DFT results

An ultrathin sheet of PtTe [R-3m, No. 166] (N = 4 layers) was studied in r2SCAN+D3(BJ), where its density of states within about 0.2 eV of the Fermi level equals 0.454 states/eV per atom.
The (11-20) surface of HCdOCl [P63mc] (3.7 Å film) was studied in HSE06@PBE, where its electron affinity equals 3.7 eV.